Ti-doped orthorhombic Pbcn Hf0.75Zr0.25O2 with 3.12% of cation sites doped, stress-free, one quasi-random Hf23Zr8TiO64 cell; r2SCAN+rVV10; Ti effective coordination number 5.6; d_mean(Ti), bond length 1.971 Å; Hf effective coordination number 5.8; d_mean(Hf), bond length 2.080 Å; Zr effective coordination number 5.8; d_mean(Zr), bond length 2.094 Å
Mg/Sb co-substituted anatase TiO2 with 2 Mg and 4 Sb on the Ti sublattice per 12 f.u., lowest arrangement found, stress-free, space group P-1; r2SCAN+rVV10 (remark: not checked against measurements); effective coordination number (ECoN) of Ti 5.7; largest Ti displacement magnitude u_max from ideal positions 0.16 Å; average bond length at the Sb sites 1.972 Å; shortest Sb–ligand distance 1.931 Å; effective coordination number (ECoN) of Sb 6; largest Sb displacement magnitude u_max from ideal positions 0.05 Å
rs-Al0.67Sc0.33N with 4.17 cation% Mg and 4.17 cation% Ti, stress-free, one quasi-random Al28Sc16Ti2Mg2N48 cell; r2SCAN+rVV10; Ti effective coordination number 5.8; d_mean(Ti), bond length 2.073 Å; N effective coordination number 5.8; d_mean(N), bond length 2.103 Å